Calculated properties

RPBE gives Ir self-diffusion along the coherent interface of Ir(111) with Ru(0001) (1:1 interface supercell, azimuthal rotation 0°, misfit strain of 0.5% and 0.5% taken up by Ru) (remark: the same calculation in r2SCAN missed its lab check; an idealized interface; metastable, as the host can rebuild around the defect) an Em of the Ir self-interstitial along [1̄01] of 0.45 eV and an Em of the Ir self-interstitial along [12̄1] of 0.45 eV.